DFT results

ScNbS2 (P63/mmc) by r2SCAN => bulk modulus 141 GPa